Ga2STe2 (Imm2), +1.5% (100) biaxial strain, out-of-plane dimension fixed by LDA -> calculated energy band gap 1.3 eV
AlIn2PAs2 (P3m1) by r2SCAN -> m_h* (harmonic average over directions) 0.175 m_e
NiRu3W2 (Cm), (100) plane strained biaxially by +1.2% by r2SCAN -> volume 14 A^3/atom
In2Hf2C (R-3m), (0001) plane strained biaxially by +1.5% by HSE06 -> D(E) averaged from about 0.2 eV below to about 0.2 eV above E_F 0.284 states/eV per atom, strain energy per atom 6.957 meV per atom, average of the two in-plane principal stresses (tension taken as positive) 3.720 GPa